First-principles data

## TiNbSr₂O₆ (space group No. 123)
SevenNet-l3i5 (machine-learned potential) results
bulk modulus: 163 GPa

## NbInS₂Se₂ (space group No. 6), under uniaxial strain of +1.5% in the [001] direction, other dimensions fixed
PBE+rVV10L results
remark: doubtful
mean density of states in a window of roughly ±0.2 eV centred on EF: 0.254 states/eV per atom

## Cs3NbAl2B3 (space group P-62m)
GGA-PBE results
density: 4.170 g cm⁻³
average nearest-neighbour interatomic distance: 2.717 angstrom
unit-cell parameter a: 6.588 angstrom
c-axis lattice parameter: 6.124 angstrom
average nearest-neighbor distance at the 3-coordinate B site: 2.196 angstrom

## BiSbS3 (space group C2/m)
PBE+D3(BJ) results
calculated bandgap: 0.5 eV

## WVS₄ (space group No. 164)
PBE+D3(BJ) results
formation energy from the elements: -1.0 eV/atom

## SnCuAu₂ (space group No. 25)
MACE-MPA-0 (machine-learned potential) results
lowest zone-center optical phonon frequency (negative if imaginary): 25.49 cm⁻¹

## CuScO2 (space group P4/mmm)
GGA-PBEsol results
remark: doubtful
average nearest-neighbor distance at the 4-coordinate Sc site: 2.374 angstrom

## Si2CO6 (space group C2), +2% uniaxial strain along [010]
GGA-PBE results
maximum first-shell O–neighbour separation r_max: 1.625 angstrom
average transverse strain: -0.525 %

## CoHfSi (space group No. 216)
GGA-PBEsol results
longitudinal sound velocity vl (polycrystalline): 4.970 km s⁻¹
transverse sound velocity vt of the polycrystalline aggregate: 2.307 km s⁻¹
Debye temperature derived from elastic moduli: 309.6 K

## Ni₄Pt (space group No. 166), biaxially strained by +2% in the (0001) plane, cell otherwise fixed
EAM (force field) results
E(ε) − E(0): 11.33 meV atom⁻¹
half-trace of the in-plane stress tensor (compression negative): 7.280 GPa

## ordered AlAs₀.₂₅Sb₀.₇₅ (space group No. 8), biaxial ε∥ = +1.5%, (010) plane
GGA-PBE results
hole effective mass mh* harmonically averaged over directions: 0.159 m₀
E(ε) − E(0): 4.529 meV atom⁻¹
half-trace of the in-plane stress tensor (compression negative): 1.645 GPa

## In2Ga2As3Bi (space group P3m1)
r2SCAN meta-GGA results
mean density of states in a window of roughly ±0.2 eV centred on EF: 0.098 states/eV per atom

## AlGaScInSe₆ (space group No. 146)
SevenNet-0 (machine-learned potential) results
formation energy from the elements: -0.8 eV/atom

## AuScSSe (space group Pmm2), on the lattice of AuInSSe
PBE+D3(BJ) results
calculated minimum direct band gap: 1.058 eV

## SrSe (strontium selenide) (space group No. 225), in the CaSe lattice
GW (G₀W₀@PBE) results
calculated minimum direct band gap: 3.600 eV
experimental value: unstrained SrSe (NaCl type, Fm-3m): smallest direct gap = 4.47 eV (single crystal, 2 K, direct gap at X point)

## ordered Si₀.₅Ge₀.₃₇₅Sn₀.₁₂₅ (space group No. 6)
GGA-PBE results
cell volume per atom: 23 Å³/atom